Calculated properties

According to HSE06+D3(BJ), C4O6 in #14 (at 2 GPa) has a calculated band gap of 5.26 eV. At the r²SCAN level, Si3C in #115 (-0.8% biaxial strain in the (001) plane) (remark: doubtful) shows a resistivity from phonons at 300 K (in the basal plane) of 50.22 μΩ cm, a resistivity from phonons at 300 K (along c) of 86.89 μΩ cm, an electron-phonon coupling constant λ of 0.151 and an electrons' mean free path at 300 K of 15.31 nm. At the optB88-vdW level, La2ZnSn in #25 (remark: doubtful: it includes the strain energy of another functional's geometry) shows a formation energy of -0.54 eV per atom. According to SG4, Na2Li2CaP2 in #166 (on the lattice of Na2Li2SrP2) (remark: doubtful) has a mean electronic relative permittivity of 8.354 and a long-wavelength refractive index (mean over directions) of 2.890. At the GGA-PBEsol level, MgLiCuSnSe4 in #82 shows an elastic constant C33 of 59.46 GPa, an elastic constant C44 of 20.16 GPa, a highest zone-centre vibration of the computed cell of 361.7 cm⁻¹, an energy of mixing from MgCu2SnSe4 and MgLi2SnSe4 in the I-4 structure of 7.497 meV/atom, a Poisson's ratio (Hill average) of 0.340 and a longitudinal speed of sound in a polycrystal of 3.848 km/s. At the LDA level, InGa2N2Sb in Imm2 shows a density of states within about 0.4 eV of the Fermi level of 0.201 states/eV per atom. According to HSE, TaNb2RuN4 in Pmm2 has a calculated band gap of 0.00 eV. According to r²SCAN, TaRu2Al in Fm-3m (on the lattice of TaCo2Al) has a calculated band gap of 0.00 eV. At the r²SCAN level, Ga6AlAsSb6 in #44 (+1% uniaxial strain along [100]) shows an energy relative to the unstrained cell of 0.801 meV/atom and a uniaxial stress, positive in tension of 0.912 GPa. According to GGA-PBEsol, MoW2Co in #40 has a density of states within about 0.4 eV of the Fermi level of 1.113 states/eV per atom, a spin polarisation near the Fermi level of -12.57 %, a shear modulus (Hill average) of 135.4 GPa, a Young's modulus (Hill average) of 351.6 GPa, a highest zone-centre vibration of the computed cell of 311.1 cm⁻¹ and a largest spin moment on one atom of 0.889 μB. At the r²SCAN level, Mn2InAl in P4/mmm (remark: doubtful) shows a formation energy of -0.12 eV per atom. At the GGA-PBEsol level, Ti3Co2Cu in #123 (-3% biaxial strain in the (001) plane) (remark: without LO-TO splitting) shows a highest zone-center phonon frequency of 295 cm⁻¹.